Simulation summary

formula  symmetry  functional  result
hexagonal Cs₃Mn₂ZnF₉  P6₃/mmc, hexagonal  PBE+U  cell length a 6.271 Å; cell parameter along the c axis 15.21 Å
Tb3Fe2Pd2Pb4  Immm  PBE  cell length a 3.701 Å; cell length b 4.857 Å; cell parameter along the c axis 28.15 Å